First-principles data

orthorhombic NPTi$_{3}$ (110) surface in Cmcm, no. 63, 12.1 Å film / BEEF-vdW / density of states within about 0.2 eV of the Fermi level: 0.691 states/eV per atom
TaVWSi6 in Fmm2 / r2SCAN+D3(BJ)-ATM / density of states within about 0.2 eV of the Fermi level: 0.284 states/eV per atom
AgFe$_{2}$S$_{3}$, film with its surfaces parallel to the (001) planes, about 11 Å thick, with Te for the outermost S / LDA / density of states within about 0.2 eV of the Fermi level: 0.822 states/eV per atom / spin polarisation near the Fermi level: -9.45 % / largest spin moment on one atom: 2.084 μB
cubic AlIrMn$_{2}$ (110) surface in F$\bar{4}$3m, no. 216, 6.2 Å film / r²SCAN / density of states within about 0.2 eV of the Fermi level: 0.407 states/eV per atom / spin polarisation near the Fermi level: -10.35 % / largest spin moment on one atom: 4.148 μB
orthorhombic Ga$_{2}$Mg$_{3}$Pd$_{3}$ (001) surface in Cmcm, no. 63, 19.6 Å film / r²SCAN / density of states within about 0.2 eV of the Fermi level: 0.319 states/eV per atom
tetragonal InNi$_{2}$Sc$_{2}$ (100) surface in P4/mbm, no. 127, 3.5 Å film / LDA (remark: doubtful) / density of states within about 0.2 eV of the Fermi level: 0.833 states/eV per atom
tetragonal MoTaV in P4/nmm, no. 129 / TM / density of states within about 0.2 eV of the Fermi level: 1.085 states/eV per atom
cubic CaPtSi (001) surface in P2$_{1}$3, no. 198, 6.3 Å film / HSE06 / density of states within about 0.2 eV of the Fermi level: 0.402 states/eV per atom